DFT results

According to harmonic transition-state theory on rev-vdW-DF2, the breakup of surface-bound HCOOH into adsorbed HCO and OH fragments on the (111) face of iridium already carrying 2.9 PF3 per square nanometer (in-plane cell area 1.03 nm²) (remark: this method missed its lab check on clean surfaces' barriers; any barrier to entering the layer is left out) has a log10 of the probability of reaction per impinging gas molecule at 300 °C, provided the layer does not block it of -2.3.